compound, symmetry, system, theory, remark, energy difference ΔE with respect to the Pm ordered configuration [meV atom⁻¹]
monoclinic InBiSb2S3Te3, Cm, "Cm chemical order, 67% hetero-pairs", r²SCAN, doubtful: it includes the strain energy of another functional's geometry, -4.171
monoclinic In4N3P, Cc, -, r²SCAN, -, 2.951